{"compound": "RbFeSiO4", "space_group": "C2, #5", "method": "r2SCAN", "ρ [g/cm3]": 3.37, "formation energy with respect to competing phases [meV per atom]": 53, "energy of cohesion [eV/atom]": 5.38}
{"compound": "Sr3CoNbN4", "space_group": "Pnna", "method": "r2SCAN", "ρ [g/cm3]": 5.24, "formation energy with respect to competing phases [meV per atom]": 130, "energy of cohesion [eV/atom]": 4.90}
{"compound": "HfTa2O7", "space_group": "C2/c, #15", "method": "r²SCAN+rVV10", "ρ [g/cm3]": 9.39, "formation energy with respect to competing phases [meV per atom]": 67, "energy of cohesion [eV/atom]": 7.62}
{"compound": "Zn2OSe", "space_group": "P21, #4", "system": "ISPIN = 1", "method": "r²SCAN+rVV10", "ρ [g/cm3]": 5.48, "energy of cohesion [eV/atom]": 3.38}
{"compound": "Ni2FeF7", "space_group": "P4/mmm", "method": "r²SCAN+U", "ρ [g/cm3]": 3.76, "formation energy with respect to competing phases [meV per atom]": 146}
{"compound": "WSeF2", "space_group": "Cmcm, #63", "method": "r²SCAN+U+rVV10", "ρ [g/cm3]": 6.53, "formation energy with respect to competing phases [meV per atom]": 186}
{"compound": "ZrTaN3", "space_group": "Ibca, #73", "method": "r2SCAN", "ρ [g/cm3]": 8.49, "formation energy with respect to competing phases [meV per atom]": -20, "energy of cohesion [eV/atom]": 7.14}
{"compound": "YMg3N3", "space_group": "R-3m", "method": "r2SCAN", "ρ [g/cm3]": 3.68, "formation energy with respect to competing phases [meV per atom]": 48, "energy of cohesion [eV/atom]": 4.54}
{"compound": "Ge2Sb2Se7", "space_group": "Pmmn, #59", "method": "r²SCAN+rVV10", "ρ [g/cm3]": 5.12, "energy of cohesion [eV/atom]": 3.25}
{"compound": "CaLa3Mg5", "space_group": "Pm, #6", "method": "r2SCAN", "ρ [g/cm3]": 3.59, "formation energy with respect to competing phases [meV per atom]": 26, "energy of cohesion [eV/atom]": 2.60, "DOS(E_F) [per eV per atom]": 0.78}
{"compound": "NiGaO3", "space_group": "R3, #146", "method": "r²SCAN+U", "ρ [g/cm3]": 6.24, "formation energy with respect to competing phases [meV per atom]": 121}
{"compound": "SrLaCuN2", "space_group": "Cmcm, #63", "method": "r2SCAN", "ρ [g/cm3]": 5.93, "formation energy with respect to competing phases [meV per atom]": -22, "energy of cohesion [eV/atom]": 4.80}
{"compound": "Ag3RuCl6", "space_group": "P63/m, #176", "method": "r²SCAN+rVV10", "ρ [g/cm3]": 4.94, "energy of cohesion [eV/atom]": 3.12}
{"compound": "CrTc2O2F7", "space_group": "C2/c, #15", "method": "r²SCAN+U", "ρ [g/cm3]": 4.54, "formation energy with respect to competing phases [meV per atom]": 2}
{"compound": "Hf2PNSe", "space_group": "R-3m, #166", "method": "r²SCAN+rVV10", "ρ [g/cm3]": 8.79, "formation energy with respect to competing phases [meV per atom]": 44, "energy of cohesion [eV/atom]": 6.49, "DOS(E_F) [per eV per atom]": 0.09}
{"compound": "ZnHfRuO6", "space_group": "P321, #150", "method": "r2SCAN", "ρ [g/cm3]": 7.25, "formation energy with respect to competing phases [meV per atom]": 96, "energy of cohesion [eV/atom]": 5.42, "DOS(E_F) [per eV per atom]": 0.36}